| Compound | Symmetry | Case | measured | Theory | Remark | Total magnetic moment per atom [Bohr magnetons per atom] |
|---|---|---|---|---|---|---|
| AlFeGa | Pmmm | - | - | PBEsol+SOC | - | 0.0 |
| Heusler Co2GaTi | - | - | saturation moment per atom 0.188 μB (L2_1) | LDA | - | 0.0 |
| Hf2CrMn3 | R-3m | +2.4% biaxial strain in the (10-10) plane | - | GGA-PBEsol | - | 0.3 |
| Mn2MoS2Se4 | P3m1 | - | - | HSEsol | - | 0.7 |
| CoLi4S7Sn2 | C2 | - | - | optB86b-vdW | - | 0.2 |
| Co3Fe3Pd2 | P3m1 | on the lattice of Co3Pd2Ge3 | - | SCAN+rVV10 | - | 1.9 |
| Fe2O3Pr2Se2 | I4/mmm | -3% biaxial strain in the (001) plane | - | r²SCAN | - | 1.3 |
| Ba2CoNPt | P4/mmm | on the lattice of Ca2CoPtN | - | GGA-PBEsol | doubtful | 0.0 |
| Ba2FeO6Ta | P4/mmm | +0.8% biaxial strain in the (001) plane | - | r²SCAN | not the ground state | 0.5 |
| Ag2CoSiTe4 | I-42m | +2.4% biaxial strain in the (001) plane | - | vdW-DF-cx | - | 0.4 |
| NiPt2Rh3 | C2/m | - | - | r²SCAN | - | 0.5 |
| CrGa2MgRh4 | P4/mmm | - | - | HISS | - | 0.0 |
| MnO4Zn3 | Pmmm | - | - | r²SCAN | - | 0.0 |
| GdSn3 | P4/mmm | -1% uniaxial strain along [110] | - | HSE06 | - | 0.0 |
| EuGe2P2 | R-3m | - | - | HSE06 | - | 1.4 |
| Re3Fe2Co3 | Pm | - | - | GGA-PBEsol | - | 0.0 |
| I6K2Mn | Fm-3m | - | - | PBEsol+SOC | - | 0.4 |
| Ba6Mo3O14 | P3 | - | - | GGA-PBEsol | - | 0.1 |
| Co2Ga2IrMn2Pd | P-4m2 | at 8 GPa | - | LAK | - | 1.2 |
| AgCoRu | P3m1 | - | - | GGA-PBEsol | doubtful | 0.5 |
| RhSn5U | P4/mmm | - | - | GGA-PBEsol | - | 0.3 |
| NbFe2 | Fd-3m | - | - | r²SCAN+SOC | - | 1.5 |
| MnPtRh2 | P4/mmm | at 2.5 GPa | - | HSE06 | - | 1.1 |
| CoGaNbRu | F-43m | on the lattice of NbRuCoAl | - | LAK | - | 0.3 |